{"formula": "(benzene)(1,3-cyclohexadiene)ruthenium adsorbed on α-cristobalite SiO2(101) with 2.4 OSiMe3 and 2.4 OH per nm²", "case": "adsorbed without dissociation, 0.61/nm²", "xc": "rev-vdW-DF2//r2SCAN+rVV10", "remark": "not checked against measurements; one of several forms of this termination", "electronic adsorption energy ΔE_ads, exothermic negative [eV]": -0.48}
{"formula": "AlH2(Me-amd) adsorbed on Al/Co-terminated CoAl(110)", "case": "Me-amd: N,N'-dimethylacetamidinate", "xc": "optB88-vdW//rev-vdW-DF2", "remark": "the same calculation in rev-vdW-DF2 missed its lab check", "adsorbate binding energy (negative = attractive) [eV]": -3.58, "formation energy taking Al(s), CH4(g), NH3(g) and H2(g) as the reference states [eV]": 0.26}
{"formula": "SiMe3(NMe2) adsorbed on hydroxylated anatase TiO2(001), with 4.7 terminal OH per nm²", "case": "adsorbed without dissociation, 0.78/nm²", "xc": "rev-vdW-DF2//r2SCAN+rVV10", "remark": "not checked against measurements; the real surface's reconstruction is left out; at best metastable, as a reacted form is lower in r2SCAN+rVV10", "electronic adsorption energy ΔE_ads, exothermic negative [eV]": -0.73}
{"formula": "NH3 adsorbed on the (111) face of rhodium already covered with 1.9 cyclopentadienyl ligands per square nanometer", "case": "supercell area of 1.57 nm²", "xc": "r2SCAN+rVV10//rev-vdW-DF2", "remark": "the same calculation in rev-vdW-DF2 missed its lab check on clean surfaces; the slab's lower magnetic state isn't used", "adsorbate binding energy (negative = attractive) [eV]": -1.00}
{"formula": "EtSH adsorbed on TiN(111), with a full layer of NH in the places of the next N", "case": "adsorbed without dissociation, 1.08/nm²", "xc": "RPA@PBEsol//r2SCAN+rVV10", "remark": "not checked against measurements; an idealized termination", "electronic adsorption energy ΔE_ads, exothermic negative [eV]": -0.32}
{"formula": "adsorption of H2S on Ta-terminated θ-TaN(0001) (bare)", "case": "adsorbed without dissociation, 1.12/nm²", "xc": "rev-vdW-DF2", "remark": "the same calculation in r2SCAN+rVV10 missed its lab check; the surface is metastable, as it has a lower form; at best metastable, as a reacted form is lower in r2SCAN+rVV10", "electronic adsorption energy ΔE_ads, exothermic negative [eV]": -1.57}
{"formula": "atomic I adsorbed on Si/Ti-terminated C54-TiSi2(131) (axes a < b < c)", "xc": "rev-vdW-DF2", "remark": "this method missed its lab check", "adsorbate binding energy (negative = attractive) [eV]": -3.20, "E_f (vs. HI(g), H2(g)) [eV]": -2.07}
{"formula": "TiCl4 adsorbed on H-terminated Ge(100)-(2×1) with one H per dimer atom", "case": "adsorbed without dissociation, 0.78/nm²", "xc": "HSE06-D3//r2SCAN+rVV10", "remark": "not checked against measurements", "electronic adsorption energy ΔE_ads, exothermic negative [eV]": -0.64}
{"formula": "GeH4 on Ru(0001) with every fcc hollow filled by H", "case": "adsorbed without dissociation, 0.99/nm²", "xc": "rev-vdW-DF2", "remark": "not checked against measurements", "electronic adsorption energy ΔE_ads, exothermic negative [eV]": -0.20}
{"formula": "Si(OEt)4 adsorbed on Si0.5Ge0.5(100)-(2×1), with one H on each dimer atom", "case": "adsorbed without dissociation, 0.82/nm²", "xc": "HSE06-D3//r2SCAN+rVV10", "remark": "not checked against measurements; one random arrangement of the alloy", "electronic adsorption energy ΔE_ads, exothermic negative [eV]": -0.71}
{"formula": "atomic O adsorbed on hydroxylated monoclinic HfO2(-111), with 2.3 terminal OH and 2.3 bridging OH per nm²", "case": "coverage 0.76 per nm²", "xc": "RPA@PBEsol//r2SCAN+rVV10", "remark": "not checked against measurements", "electronic adsorption energy ΔE_ads, exothermic negative [eV]": -2.17}
{"formula": "OH adsorbed on bare bixbyite Y2O3(111)", "case": "coverage 0.52 per nm², intact", "xc": "r2SCAN+rVV10", "remark": "not checked against measurements", "electronic adsorption energy ΔE_ads, exothermic negative [eV]": -2.50}